Simulation summary

crystal & system & method & remark & shortest bond from adsorbate O to surface Si [Å] & C-H bond length within the adsorbate [Å] & C-O bond length within the adsorbate [Å] \\
\hline
CH$_{3}$O adsorbed on the Si-terminated NbSi$_{2}$(10$\bar{1}$2) surface precovered with 15.6 Si atoms/nm² & supercell area of 1.53 nm² & rev-vdW-DF2 & the surface itself rearranges; the layer rearranges into a lower form than its reference; an adsorbed state may be short-lived; the layer has a lower arrangement that the search missed; the layer is metastable & 1.66 & 1.10 & 1.43 \\